First-principles data

tetragonal LaBiAl$_{2}$O$_{6}$ (No. 125) / r2SCAN+rVV10 / electron effective mass: 0.58 electron masses
orthorhombic Na$_{3}$Cu$_{3}$P$_{2}$ (No. 47) / GGA-PBEsol / density: 3.060 g/cm³ / mean distance to the nearest neighbour: 2.444 Å / lattice constant a: 4.494 Å / lattice constant b: 4.825 Å / lattice constant c: 8.048 Å / mean distance from the Cu site to its first shell of neighbours: 2.579 Å
monoclinic Bi$_{3}$Sb (No. 6) / LDA (remark: without LO-TO splitting) / highest zone-center phonon: 121 cm⁻¹
monoclinic Na$_{5}$InSe$_{2}$S$_{2}$ (No. 4), +1% uniaxial strain along [001] / LDA / electron effective mass: 0.21 electron masses
hexagonal Rb$_{5}$CuSe$_{3}$ (No. 189), +1% biaxial strain in the (11-20) plane / GGA-PBE / calculated band gap: 0.3 eV
orthorhombic NaZnVO$_{4}$ (No. 63) / r²SCAN / magnetic moment: 0.0 μB per atom
trigonal PtMo$_{3}$Se$_{5}$Te$_{3}$ (No. 156) / rev-vdW-DF2 / formation energy: -0.4 eV per atom
Zn5HgTe6 (P3m1) / SevenNet-0 (machine-learned potential) / volume: 31 Å³ per atom
NbRu3O8 (R-3), -2.4% uniaxial strain along [1-100] / GGA-PBE / volume: 10 Å³ per atom
rhombohedral MgPbSe$_{2}$ (No. 160) / GGA-PBEsol / density: 5.116 g/cm³ / mean distance to the nearest neighbour: 2.660 Å / lattice constant a: 4.265 Å / lattice constant c: 24.07 Å / mean distance from the Pb site to its 4 nearest neighbours: 2.941 Å
hexagonal zinc sulfide / GLLB-SC / calculated band gap: 3.6 eV; vs measured: band gap 3.91 eV (2H, 2 K, gap at Gamma)
cubic Al$_{4}$SbAs$_{3}$ (No. 215), +1.5% biaxial strain in the (001) plane / GGA-PBE / density: 3.695 g/cm³ / mean distance to the nearest neighbour: 2.536 Å / shortest distance from Sb to its first shell of neighbours: 2.642 Å / longest distance from Sb to its first shell of neighbours: 2.642 Å / strain normal to the (001) plane: -1.431 %